Calculated properties

gaseous C6F5 (name: pentafluorophenyl radical) was studied in r2SCAN-D4//ωB97X-D3(BJ) (remark: a ground state's spin is unsure), where its adiabatic IP equals 9.36 eV.